Calculated properties

At the r2SCAN meta-GGA level, trigonal sodium thallium nickel fluoride NaTlNiF6(0001) surface in P-31c, trigonal (remark: may be polar) shows a surface energy of 0.56 J/m².
At the r2SCAN meta-GGA level, a (331)-oriented surface of cubic Nb3Tc intermetallic in Fm-3m, cubic shows a surface energy of 2.76 J/m².
According to r2SCAN+U, orthorhombic Ni5GeO4(BO3)2(120) surface in Pmc21, orthorhombic has a surface energy of 1.11 J/m².
According to r2SCAN meta-GGA, monoclinic copper cadmium aluminum sulfide CuCdAlS3(51-2) surface in Cm, monoclinic has a surface energy of 0.56 J/m².
According to r2SCAN meta-GGA, monoclinic Cu2ZnGeTe2S2(111) surface in C2, monoclinic (remark: may be polar) has a surface energy of 0.43 J/m².
At the r2SCAN meta-GGA level, the (001) surface of TiW2Re in Immm shows a surface energy of 3.26 J/m².
At the r2SCAN meta-GGA level, orthorhombic iron disilicide(201) surface (spin-unpolarized) shows a surface energy of 2.34 J/m².
According to r2SCAN meta-GGA, tetragonal barium aluminum germanide BaAl2Ge2(103) surface in I4/mmm, tetragonal has a surface energy of 0.56 J/m².